DFT results

Q: What does RPBE give for TiN (titanium(III) nitride) (space group Fm-3m) (biaxial tension, ε_xx = ε_yy, σ_zz = 0, z ⊥ (110)) (remark: past the first instability in r2SCAN)?
A: The average biaxial true stress at 22% equibiaxial strain is 53.2 GPa, the average biaxial true stress at 24% equibiaxial strain is 53.2 GPa, the average biaxial true stress at 26% equibiaxial strain is 52.5 GPa and the average biaxial true stress at 28% equibiaxial strain is 51.7 GPa.

Q: What does PBEsol give for Ge (germanium) (space group Fd-3m) (biaxial tension, ε_xx = ε_yy, σ_zz = 0, z ⊥ (100))?
A: The average biaxial true stress at 16% equibiaxial strain is 7.98 GPa.

Task: estimate the PBEsol result for W (space group Im-3m) (in biaxial tension in (110), equal strains in the plane, free along its normal).
Answer: average biaxial true stress at 0.8% equibiaxial strain 4.32 GPa, average biaxial true stress at 2% equibiaxial strain 10.2 GPa, average biaxial true stress at 4% equibiaxial strain 18.1 GPa, average biaxial true stress at 6% equibiaxial strain 24.2 GPa and average biaxial true stress at 8% equibiaxial strain 28.3 GPa

Q: What does r2SCAN give for SiO2 (silicon(IV) oxide) (space group P3_121) (α-quartz type, equibiaxial tensile strain in the (0001) plane, relaxed along the plane normal)?
A: The average biaxial true stress at 0.8% equibiaxial strain is 0.72 GPa, the average biaxial true stress at 2% equibiaxial strain is 1.74 GPa, the average biaxial true stress at 4% equibiaxial strain is 3.12 GPa, the average biaxial true stress at 5% equibiaxial strain is 3.74 GPa, the average biaxial true stress at 5.5% equibiaxial strain is 4.08 GPa and the average biaxial true stress at 6% equibiaxial strain is 4.54 GPa.

Task: estimate the PBEsol result for CoSi2 (cobalt disilicide) (space group Fm-3m) (cubic fluorite phase, isotropic in-plane tensile strain in (100), stress-free along the normal) (remark: past the first instability in r2SCAN).
Answer: average biaxial true stress at 26% equibiaxial strain 32.6 GPa, average biaxial true stress at 28% equibiaxial strain 32.2 GPa and average biaxial true stress at 30% equibiaxial strain 31.8 GPa

Q: What does RPBE give for SiC (carborundum) (space group P6_3mc) (4H structure, (0001) plane under equal biaxial tensile strain, unconstrained out of plane)?
A: The average biaxial true stress at 24% equibiaxial strain is 42.0 GPa.

Task: estimate the RPBE result for Al (aluminium) (space group Fm-3m) (biaxial tension, ε_xx = ε_yy, σ_zz = 0, z ⊥ (110)).
Answer: average biaxial true stress at 12% equibiaxial strain 9.24 GPa

Task: estimate the PBEsol result for Ga2O3 (gallium sesquioxide) (space group C2/m) (β-Ga2O3 structure type with b < c < a and β = 104°, under (010) biaxial tension, equal in-plane strains, zero out-of-plane normal stress) (remark: past the first instability in r2SCAN).
Answer: average biaxial true stress at 8% equibiaxial strain 20.9 GPa, average biaxial true stress at 9% equibiaxial strain 22.0 GPa, average biaxial true stress at 9.5% equibiaxial strain 22.0 GPa, average biaxial true stress at 10% equibiaxial strain 22.0 GPa and average biaxial true stress at 12% equibiaxial strain 21.5 GPa

Task: estimate the r2SCAN result for Al2O3 (aluminum(III) oxide) (space group R-3c) (corundum-type, isotropic in-plane tensile strain in (11-20), zero stress normal to the plane) (remark: past the first instability in r2SCAN).
Answer: average biaxial true stress at 10% equibiaxial strain 32.9 GPa, average biaxial true stress at 12% equibiaxial strain 33.7 GPa, average biaxial true stress at 14% equibiaxial strain 33.1 GPa and average biaxial true stress at 16% equibiaxial strain 31.2 GPa

Task: estimate the RPBE result for Si (elemental silicon) (space group Fd-3m) (biaxial tension, ε_xx = ε_yy, σ_zz = 0, z ⊥ (111)).
Answer: average biaxial true stress at 12% equibiaxial strain 14.6 GPa, average biaxial true stress at 14% equibiaxial strain 15.4 GPa, average biaxial true stress at 16% equibiaxial strain 15.9 GPa, average biaxial true stress at 18% equibiaxial strain 16.0 GPa, average biaxial true stress at 20% equibiaxial strain 16.0 GPa and average biaxial true stress at 22% equibiaxial strain 15.8 GPa